First-principles data

crystal	space group	functional	theoretical widest gap in the density of states around E_F [eV]	theoretical HOMO-LUMO gap [eV]
RbPS3	Immm, no. 71	rVV10	1.777	1.777